DFT results

* monoclinic zirconium dioxide in No. 14, Ge replacing Zr, minimum-energy configuration at every charge state: HSE06 (remark: not checked against measurements) relaxation volume for q = +1, EF at the VBM -3.4 Å3, relaxation volume ΔV_rel of the +1 charge state, Fermi energy at the conduction band edge -4.0 Å3
* Cu in Fm-3m, Pd on Cu's site next to a vacancy of Cu, in the lowest form on its migration path: PBEsol (remark: a rival form or path lies close; this method missed its lab check) trace of the relaxation volume tensor -0.4 Å3